crystal	symmetry	theory	result
VCoGe	Pnma	r²SCAN	bulk modulus divided by modulus of rigidity 1.67; compressional wave velocity 6.13 km/s; transverse elastic wave velocity vt 3.54 km/s; Debye velocity 3.93 km/s; θ_Debye 497 K; κL,min 1.3 W m⁻¹ K⁻¹
La2Pt4Ga3	Cmce	r²SCAN	formation energy from the elements -1.05 eV per atom
CsFeMoF6	Imma	r2SCAN+U	volume per atom 17.3 Å^3/atom
C22H20Br2N4O6S2	P-1	r2SCAN+rVV10 shifted to the HSE06 gap	refractive index at 589 nm in a direction 46° from the a axis 1.56; n(589 nm) at 10° from the b axis 1.91; refractive index at 29° from [001] at a wavelength of 589 nm 2.37
Na3Y3PdO8	R-3m	r²SCAN	Bader partial charge averaged over Na sites 0.87 e; Bader partial charge averaged over Y sites 2.17 e; Bader partial charge averaged over Pd sites 1.38 e; Bader partial charge averaged over O sites -1.31 e
C9H9NNaO7PS	P-1	r2SCAN+rVV10	number of 2p electrons per carbon atom in filled states 2.3; C 2p-band center vs. VBM (occupied states) -6.00 eV; number of 3p electrons per phosphorus atom in filled states 1.9; P 3p-band center vs. VBM (occupied states) -6.41 eV; number of 2p electrons per oxygen atom in filled states 4.7; O 2p-band center vs. VBM (occupied states) -4.26 eV
La2Cu6P5	I4/mmm	r²SCAN	L* 69; CIELAB a* 0.00; b* value -1; colour coordinate C* (CIELAB) 1
ordered Mg1.5Hg1.5Pd	P-62m	r²SCAN	Pd 4d partial density of states at the Fermi level per eV per Pd atom 0.10; Hg 5d partial density of states at the Fermi level per eV per Hg atom 0.008
Cr3NiPt12	P4/mmm	r²SCAN	Cr 3d partial density of states at the Fermi level per eV per Cr atom 1.24; Ni 3d partial density of states at the Fermi level per eV per Ni atom 1.84; Pt 5d partial density of states at the Fermi level per eV per Pt atom 1.07
TaVGe	Pnma	r²SCAN	absorptive part of the interband relative permittivity at 3 eV 18; absorptive part of the interband relative permittivity at 5 eV 9.3
Sr5Ga5Si	P-6m2	r²SCAN	400–700 nm absorption cross section per volume of a sphere in water in the small-particle limit 16 μm²/μm³; 700–1350 nm absorption cross section per volume of a sphere in water in the small-particle limit 3.8 μm²/μm³
Rb6HCl5	C2/m	r2SCAN+rVV10 shifted to the HSE06 gap	refractive index in the long-wavelength limit 1.56; high-frequency dielectric constant 2.42; real part of the complex refractive index at 589 nm 1.58; birefringence in the long-wavelength limit 0.000; birefringence at a wavelength of 589 nm 0.000; Abbe number Vd 38